Simulation summary

Within DFT-r2SCAN, Th₂PON (space group P3m1, trigonal) is found to have a nearest-neighbour Th–N distance of 2.35 angstrom, a nearest-neighbour Th–O distance of 2.41 angstrom and a nearest-neighbour Th–P distance of 2.97 angstrom.
C₁₂H₈CdI₂N₂ (space group C2/c, monoclinic) was studied in r²SCAN+rVV10, where its nearest-neighbour H–C distance equals 1.08 angstrom, its nearest-neighbour N–C distance equals 1.32 angstrom, its C–C nearest-neighbor distance equals 1.36 angstrom, its nearest-neighbour N–Cd distance equals 2.37 angstrom and its nearest-neighbour H–I distance equals 2.88 angstrom.
Rb₃LaBi₂Te₆ (space group C2/m, monoclinic) was studied in r²SCAN+rVV10, where its nearest-neighbour Bi–Te distance equals 3.16 angstrom, its nearest-neighbour La–Te distance equals 3.24 angstrom and its nearest-neighbour Rb–Te distance equals 3.60 angstrom.
LiCa2SiN3 (space group P21/c) was studied in DFT-r2SCAN, where its nearest-neighbour Si–N distance equals 1.70 angstrom, its nearest-neighbour Li–N distance equals 1.94 angstrom and its nearest-neighbour Ca–N distance equals 2.34 angstrom.
Within DFT-r2SCAN, SrPd₃Ga₅ (space group Cmcm, orthorhombic) is found to have a nearest-neighbour Pd–Ga distance of 2.47 angstrom, a Ga–Ga nearest-neighbor distance of 2.50 angstrom and a nearest-neighbour Sr–Pd distance of 3.37 angstrom.
Within DFT-r2SCAN, ZrTi₄In₃ (space group P4/mmm, tetragonal) is found to have an In–In nearest-neighbor distance of 2.97 angstrom, a Ti–Ti nearest-neighbor distance of 2.97 angstrom and a nearest-neighbour Zr–In distance of 2.97 angstrom.
C₈H₁₀BrN₃O₂ (space group Cc, monoclinic) was studied in r²SCAN+rVV10, where its nearest-neighbour H–N distance equals 1.01 angstrom, its nearest-neighbour C–H distance equals 1.08 angstrom, its nearest-neighbour C–O distance equals 1.23 angstrom, its nearest-neighbour C–N distance equals 1.33 angstrom, its C–C nearest-neighbor distance equals 1.37 angstrom and its nearest-neighbour H–Br distance equals 2.35 angstrom.
Within r²SCAN+U, Cu2NiF5 (space group Cmcm) is found to have a nearest-neighbour Ni–F distance of 1.94 angstrom and a nearest-neighbour Cu–F distance of 2.00 angstrom.